Simulation summary

clean Cu(111) single-crystal surface, ordered monolayer of the alkyne C14H26 (R-C≡CH → RCC* + ½ H2, R = dodecyl), coverage 4.55 molecules nm⁻², 1 per surface cell by rev-vdW-DF2 -> number of gauche defects in the tails 0 per cell, mean number of adsorbate–substrate bonds 3 per molecule, mean bond length between adsorbate C and surface Cu 2.04 angstrom